DFT results

r2SCAN+rVV10 gives the reaction Si-H + CH3OH → Si-OCH3 + H2 of one molecule with one Si-H bond in hydrogenated amorphous silicon carbonitride (SiCN:H) with 39% H (modelled as Si36N22C28H54) (at one 1.5 Å bond picked for a low transition state, with the attacked Si bonded to 2 H, 1 N and 1 C, and the leaving H to 1 Si, with the molecule beside it, before it reacts) (remark: the glass is a bond-switching model) a Si···H separation of the attacked centre and the leaving atom of 1.49 Å, a distance from the molecule-derived O to the attacked Si site of 3.44 Å, a separation of the migrating hydrogen from the molecule-derived oxygen of 0.97 Å and a distance between the leaving H and the transferred H of 2.65 Å.